Calculated properties

1. AlZnAsS [R3m, rhombohedral], temperature: 900, bands: hse06, doping: 20: Boltzmann transport at a constant relaxation time (r2SCAN's bands fitted to HSE06's, with spin-orbit coupling) Seebeck coefficient with 10²⁰ electrons per cm³ at 900 K from the bands alone -135 μV/K, conductivity mass with 10²⁰ electrons per cm³ at 900 K 0.29 mₑ, complexity factor with 10²⁰ electrons per cm³ at 900 K 1.5, peak power factor with electrons at 900 K for 10 fs 37.2 μW/(cm K²), peak power factor with electrons at 900 K for 10 fs along the best axis 41.2 μW/(cm K²), ratio of the best axis's peak power factor with electrons at 900 K to the worst axis's at that doping 1.4